compound; space group; system; theory; remark; result
alpha-BeI2; Ibam; Cu interstitial, chemical potentials set by the host's decomposition products; r²SCAN+rVV10 with HSE06 band edges; -; "E_f(q = +1, EF = E_VBM) -0.13 eV; E_f(q = 0, EF = E_VBM) 3.24 eV; E_f(q = -1, EF = E_VBM) 5.94 eV; E_f(q = -2, EF = E_VBM) 10.95 eV"
nickel chloride (NiCl2); R-3m; -; HSE06; -; calculated single-layer band gap 4.22 eV
Ag2 Be1 Ge1 S4; I-4; vacancy on the Be sublattice; r²SCAN with HSE06 band edges; further charges may be stable; "charge-state transition level (2+/+) referenced to the VBM 0.09 eV; charge-state transition level (2+/+) under the CBM 2.57 eV"
ZnSiSb2; I-42d; Sb on Zn's site; r²SCAN+rVV10 with HSE06 band edges; further charges may be stable; "charge-state transition level (2+/+) referenced to the VBM 0.15 eV; charge-state transition level (2+/+) under the CBM 1.02 eV; charge-state transition level (+/-) referenced to the VBM 0.67 eV; charge-state transition level (+/-) under the CBM 0.51 eV; charge-state transition level (-/3-) referenced to the VBM 1.17 eV; charge-state transition level (-/3-) under the CBM 0.01 eV"
GaxMo1−xP (x = 0.875); F-43m; random-alloy phase; r2SCAN; -; "mean first-shell distance R for Ga–P pairs 2.37 Å; mean first-shell distance R for Mo–P pairs 2.37 Å"
Sc4AsTe4; C2/m; -; r²SCAN+rVV10; -; formation energy -1.49 eV atom⁻¹
manganese gallium carbide (Mn6Ga2C); P4/mmm; (101) surface, terminated by half a plane of Mn, with MnGa beneath; r2SCAN; -; workfunction 3.92 eV
zirconium tin fluoride (ZrSnF6); P2/c; pair of Sn_Zr and Zr_Sn antisite defects, charge: 0; r²SCAN+rVV10; -; formation energy of a close antisite pair 2.24 eV
layered perovskite Ca3Ti2O7; -; N at the O position, Wyckoff position 8b at (0.08, 0.04, 0.24), most favourable chemical potential limit for the defect; r²SCAN with HSE06 band edges; further charges may be stable; "E_f(q = +3, EF = E_VBM) -3.44 eV; E_f(q = +2, EF = E_VBM) -1.44 eV; E_f(q = +1, EF = E_VBM) 0.55 eV; E_f(q = 0, EF = E_VBM) 2.38 eV; E_f(q = -1, EF = E_VBM) 4.08 eV"
strontium rhodium fluoride (Sr2RhF7); P2_1/c; (001) surface, Sr-terminated, with F, F and F beneath, from the bulk band edges; r2SCAN; -; electron affinity (EA) 2.70 eV
barium chromium oxide (Ba2CrO4); Pnma; (001) surface, Ba-terminated, with 2 O beneath, from the bulk band edges; HSE06; -; ionization potential 3.35 eV
AgCu2TaS4; P-42m; (100) surface, ending in half a plane of Cu over 2 S; r2SCAN; -; out-of-plane displacement of outer copper atoms (positive away from the slab centre) -0.28 Å
Tl (10-10) surface; P6_3/mmc; Tl-terminated, with Tl beneath; r2SCAN; -; directionally averaged tensile surface stress 1.1 N/m
ThSi2-type YSi2; -; dilute-limit Ni incorporation; r2SCAN; it replaces Si; "solution energy at the solubility limit -0.70 eV; change in volume on solute incorporation -9.1 Å³ per solute atom"
Si2(CN2)N2; Aea2; (100) surface, ending in N over Si, from the bulk band edges; r2SCAN; -; electron affinity (EA) 2.15 eV
pyrite-type SiN2 (100) surface; -; N-terminated, with Si beneath; r2SCAN; -; out-of-plane displacement of outer nitrogen atoms (positive away from the slab centre) 0.01 Å
C4 N1 Sc8; R-3m; dilute-limit Fe incorporation; r2SCAN; "it replaces Sc; with a chemical potential of -0.36 eV for the replaced atom"; ΔH_sol (elemental solute reference) 1.15 eV
intermetallic Sr2Ni2Zn; R-3m; -; r²SCAN+rVV10; -; "layer exfoliation energy 41.5 meV/Å²; exfoliation energy 124 meV per atom; exfoliation energy from a more stable stacking 49.0 meV/Å²; monolayer density of states at the Fermi level 0.66 per eV per atom; monolayer work function 2.83 eV"
Cu2 Ge1 S4 Sr1; P3_221; Cr at the Cu position; HSE06; -; "charge-state transition level (+/0) referenced to the VBM 1.06 eV; charge-state transition level (+/0) under the CBM 1.33 eV"
B1 P1 Si2 (101) surface; I-42d; terminated by half a plane of Si, with P beneath; r2SCAN; -; "average surface energy 1.77 J/m^2; depth of empty surface states below the conduction band minimum 0.11 eV; directionally averaged mean tensile surface stress f 3.5 N/m"
rock-salt LiH; -; Schottky-type pair of vacancies; RPA+ on r²SCAN's orbitals; -; ΔEf in the infinite-separation limit with full formal charges 1.89 eV
InBr3; R-3; -; r²SCAN+rVV10; -; shortest In–Br distance 2.69 Å
strontium manganese antimonide (SrMn2Sb2); P-3m1; (10-12) surface, Sb-terminated, with Mn beneath, from the bulk band edges; HSE06; -; electron affinity (EA) 3.55 eV
Sr2TiO(PO4)2; Cc; Ho on Sr's site, site 4a at 0 0.38 0.5; HSE06; "further charges may be stable; 4f levels left out"; "charge-state transition level (+/0) referenced to the VBM 3.60 eV; charge-state transition level (+/0) under the CBM 0.93 eV"
Cu3As0.875Sb0.125Se4; I-42m; random-alloy phase; r2SCAN; -; formation energy -0.20 eV atom⁻¹
O5 S2 Tb2 Ti2; I4/mmm; O on the S site, growth conditions most conducive to defect formation; r²SCAN with HSE06 band edges; -; E_form (EF at midgap) 0.88 eV
calcium hafnium oxide (Ca6HfO8); Fm-3m; Cl at the O position, reduced coordinates (0.22, 0, 0), position 24e; r²SCAN with HSE06 band edges; further charges may be stable; "number of unpaired spins in charge state +1 0.00; number of unpaired spins in charge state 0 1"
yttrium scandium antimonide (Y3ScSb2); Ibam; neutral vacancy on the Sb sublattice, in the antimony-rich limit; r²SCAN+rVV10; -; "unrelaxed defect formation energy 4.75 eV; total moment difference (final − initial) 1.6 μB"
Ag1 Al1 Se4 Si1; I-4; P at the Si position, growth conditions most conducive to defect formation; r²SCAN+rVV10 with HSE06 band edges; -; E_form (EF at midgap) 1.20 eV
strontium calcium yttrium sulfide (SrCa2YS4); P2/m; (001) surface, terminated by half a plane of SrCa, with 2 S beneath; r2SCAN; -; γ_surf 1.02 J/m^2
arsenopyrite-type RuSbTe; -; vacancy on the Te sublattice; r²SCAN with HSE06 band edges; further charges may be stable; "number of unpaired spins in charge state +2 0.00; number of unpaired spins in charge state +1 1; number of unpaired spins in charge state 0 0.00; number of unpaired spins in charge state -2 0.00"
barium scandium telluride (BaSc2Te4); Pnma; Mg at the Sc position, growth environment most conducive to this defect, lattice site 4c (0.06, 0.25, 0.39); r²SCAN+rVV10 with HSE06 band edges; -; "E_f(q = 0, EF = E_VBM) 0.53 eV; E_f(q = -1, EF = E_VBM) 0.55 eV"